First-principles data

1. Mg2CdSe2Te (Cmc21): DFT (PBEsol) average volume per atom 28.8 Å3/atom
2. Mn3Ge (Pm-3m), -3% uniaxial strain parallel to [001]: PET-OMat-S (machine-learned potential) average volume per atom 12.2 Å3/atom
3. Hf3Zr3GeSi2 (P-62m): DFT-LDA average volume per atom 18.6 Å3/atom
4. ordered In0.6Ga0.4As0.2Sb0.8 (R3m), (0001) in-plane biaxial strain of -0.5%: PET-OMAD-S (machine-learned potential) average volume per atom 30.6 Å3/atom
5. WPt5 (P-62m): r2SCAN meta-GGA average volume per atom 15.3 Å3/atom
6. TiTe3 (P21/m): r2SCAN+D3(BJ) average volume per atom 27.1 Å3/atom
7. CsGeBiI6 (P312): HSE06 hybrid DFT average volume per atom 51.9 Å3/atom
8. Ca2LaRuO6 (P-1): r2SCAN meta-GGA average volume per atom 13.9 Å3/atom
9. Be2Mg3Se2Te3 (R3m), (0001) in-plane biaxial strain of +1%: SCAN+rVV10 average volume per atom 26.4 Å3/atom
10. WCoNiCu (Pmmm): SevenNet-0 (machine-learned potential) (remark: doubtful: it relaxed to a cell whose proportions differ from the given one's by over 8%) average volume per atom 12.2 Å3/atom
11. FeCu (P4/mmm): r2SCAN-L average volume per atom 11.9 Å3/atom
12. Ta2MoO8 (Cmm2), (100) in-plane biaxial strain of +0.8%: DFT (PBEsol) average volume per atom 14.0 Å3/atom
13. ZrPd5Ga (P4/mmm): r2SCAN meta-GGA average volume per atom 16.1 Å3/atom
14. ScTa2Ga4 (I4/mmm): r2SCAN+D3(BJ)-ATM average volume per atom 16.9 Å3/atom
15. Cu3TeF8 (C222): r2SCAN meta-GGA average volume per atom 15.0 Å3/atom
16. AuPb (P21/m): DFT (PBEsol) average volume per atom 23.5 Å3/atom